Crystal & Symmetry & Case & Theory & Remark & Result \\
\hline
rhombohedral LaNd$_{3}$Zr$_{4}$O$_{14}$ & No. 166 & - & PBEsol & doubtful: the run may have ended in a false, metastable or unconverged electronic or spin state & magnetic moment per atom 0.4 Bohr magnetons per atom \\
Ge3N4 & P31c & -2.4% biaxial strain in the (0001) plane & PBEsol & - & lattice strain perpendicular to the (0001) planes 1.677 % \\